β-Si₃N₄(0001) passivated by 6.0 NH₂ and 6.0 NH per nm², etch step (*N)2(*NH)Si(NH2) + H2O(g) → (*N)(*NH)Si(NH2)(OH) + *NH (H2O breaking the Si-N back bond (to *N)), periodic surface cell, 1.50 nm² in area; rev-vdW-DF2//r2SCAN+rVV10 (remark: not checked against measurements); adsorption energy E_ads prior to reaction, with negative values for exothermic adsorption: -0.44 eV; reaction energy referenced to the separated reactants: 1.07 eV; reaction energy relative to the separated reactants, at the most favorable site found: 0.04 eV
HF adsorbed on hydroxylated bixbyite In2O3(111), with 3.4 bridging OH per nm², coverage 0.56 per nm², reacted: split into F (on In) and H (on O), 1 F-H bond opened; r2SCAN+rVV10 (remark: not checked against measurements; other products may be lower); adsorption energy of the reacted state relative to the gas-phase molecule (negative if exothermic): -1.57 eV
Zr₂Ni₃Si₄ [Cmce, #64], r²SCAN meta-GGA geometry, axes labelled b, c, a from longest to shortest; HSE06 + Boltzmann transport with a constant relaxation time (remark: the same calculation in r2SCAN missed its lab check on Hall coefficients for a constant mean free path; a component's sign depends on the scattering that is assumed; so anisotropic that a polycrystal's value can lie far from the mean); ordinary Hall coefficient R0 at 295 K in a weak field parallel to a (negative for electron-like carriers): 15.2 ×10⁻¹⁰ m³/C; normal Hall coefficient at 295 K (low field along b, negative for n-type conduction): 2.65 ×10⁻¹⁰ m³/C; low-field ordinary RH (295 K, H ∥ c): 1.31 ×10⁻¹⁰ m³/C; ordinary RH at 295 K (low-field limit, directional average, negative if electron-like): 6.38 ×10⁻¹⁰ m³/C
Al(N(CH₃)₂)3 adspecies on the (110) surface of Al/Ir-terminated IrAl; optB88-vdW//rev-vdW-DF2 (remark: the same calculation in rev-vdW-DF2 missed its lab check); ΔE_ads (negative for stable adsorption): -3.14 eV; ΔE_form (ref. Al(s), CH₄(g), NH₃(g), H₂(g)): 1.49 eV
amorphous phase of In-Ga-Zn-O with 2:1:2 cation stoichiometry, O atom (bonded to 2 In and 1 Zn; 3.45 Å from the defect) at an O vacancy (charge 0; the missing O was bonded to 2 In and 2 Zn; nearest metals Zn at 1.8 Å, In at 1.9 Å, Zn at 2.2 Å, In at 2.5 Å and In at 2.9 Å); r²SCAN (remark: not checked against measurements; a learned potential made the glass; it may ionize in a larger cell; with the core hole its sign may differ); initial-state ΔBE(O 1s) vs. the O mean in the defect-free film: -0.36 eV; ΔEB(O 1s, initial state) with respect to the same site in the defect-free cell: -0.18 eV
the reaction Mo(HCl)NCl* → MoNCl* + HCl* on Mo/N-terminated β-Mo2N(001); RPBE//rev-vdW-DF2; transition-state energy relative to the adsorbed reactant: 0.62 eV
InAs(110) clean surface, reaction P (adatom) + As (top layer) → P (top layer) + As (adatom) (an adatom's exchange into the top layer), slab model with a 1.57 nm² lateral cell; transition-state theory on rev-vdW-DF2//r2SCAN+rVV10 (remark: not checked against measurements; a lower path may exist); log₁₀ of the first-order rate constant for barrier crossing at 400 °C, in s⁻¹: 8.8; log₁₀ of the first-order rate constant for barrier crossing at 550 °C, in s⁻¹: 9.4; log₁₀ of the first-order rate constant for barrier crossing at 700 °C, in s⁻¹: 9.9
pair of neutral Ne and K atoms in vacuum, lowest state found, referenced to the free atoms; scalar-relativistic r2SCAN (remark: not checked against measurements); two-body interaction energy at 0.4 Å separation: 911.8 eV; two-body interaction energy at 0.45 Å separation: 689.8 eV; two-body interaction energy at 0.5 Å separation: 515.9 eV; two-body interaction energy at 0.6 Å separation: 288.0 eV; two-body interaction energy at 0.7 Å separation: 168.8 eV; two-body interaction energy at 0.8 Å separation: 105.3 eV